Computed values

LC-ωPBE-D3(BJ)/SMD//B3LYP-D4 gives HO$_2$⁻ cleavage of the Si–N bond in Si(NHSiH$_3$)$_2$(NH$_2$)–NH$_2$ (Si3N4 cluster model) in aqueous solution, without O–O bond scission (associative pathway, 3 additional explicit waters, etchant concentration 1 mol/L) (remark: this method missed its lab check) a product-complex free energy at 25 °C, referenced to the free reactants of -38.0 kJ mol⁻¹.
HSE06 ΔSCF on r²SCAN+rVV10 geometries predicts that a C atom (bonded to H and 2 C; one of 5 alike) of intact adsorbed benzaldehyde on amorphous Al$_2$O$_3$ with a surface OH density of 7.2 nm⁻² (at a coverage of 0.90/nm²) (remark: not checked against measurements; one small patch, and a learned potential made the glass; the surface is metastable, as it has a lower form; less sure, as electrons probably drifted into a level that the hole pulls down) has a core-level C 1s binding-energy shift (relative to C bonded to H and 2 C in gaseous benzaldehyde, a mean over 5 such atoms) of 0.00 eV.
HSE06 on r²SCAN geometries predicts that an O atom (bonded to 2 Ga and 1 Zn; 2.65 Å from the defect) at an O vacancy (charge 0; the missing O was bonded to 2 Ga and 2 Zn; nearest metals Ga at 1.3 Å, Zn at 1.8 Å, Zn at 2.0 Å, Ga at 2.4 Å and Ga at 3.2 Å) in amorphous InGaZnO_x (In/Ga/Zn molar ratio 1/2/1) (remark: such values missed their lab check; a learned potential made the glass; includes a lasting rearrangement of the glass) has a C_Q(¹⁷O) of 5.89 MHz.
rev-vdW-DF2//r²SCAN+rVV10 predicts that the reaction AlI* + 2 F* → Al vacancy + AlF2I(g) at a top Al atom (originally bonded to 5 F) on α-phase AlF$_3$(11$\bar{2}$0) (1.39 nm² supercell) (remark: not checked against measurements) has a ΔE$_{des}$ of the etch product of 3.49 eV.